Simulation summary

## yttrium oxychloride(101) surface (P4/nmm), 9.9 Å thick layer
LDA results
ionization potential (IP): 6.7 eV

## GeSi3 (P3m1), (11-20) surface, 7.7 Å film, hydrogen-capped
PBEsol results
ionization potential (IP): 4.8 eV

## 2H-WSSe, ultrathin sheet, 4 monolayers
r2SCAN+D3(BJ) results
remark: doubtful
ionization potential (IP): 5.8 eV

## LaSi2TaO8(100) surface (I-4m2), 10.3 Å thick layer
PBEsol results
ionization potential (IP): 7.0 eV

## GaAl3As3Sb(010) surface (Cm), 4.1 Å thick layer
LDA results
ionization potential (IP): 5.6 eV

## HfPtSe4, ultrathin sheet
PW91 results
ionization potential (IP): 5.3 eV

## Bi2SeTe2 (R3m), sheet, 3 layers
HSE06@PBE results
remark: doubtful
ionization potential (IP): 5.9 eV

## InGa2P2As (Imm2), (100) surface, 4.0 Å film
PBEsol results
ionization potential (IP): 5.4 eV

## tantala(110) surface (Cmmm), 11.0 Å thick layer
RPBE results
ionization potential (IP): 6.4 eV

## InAlNSb(11-20) surface (P3m1), 3.9 Å thick layer
PBEsol results
ionization potential (IP): 5.1 eV

## SnSb2Te4 (R-3m), ultrathin sheet, 2 monolayers
LDA results
ionization potential (IP): 4.8 eV

## Al3PAs2(010) surface (Cc), 6.0 Å thick layer
SCAN results
ionization potential (IP): 5.6 eV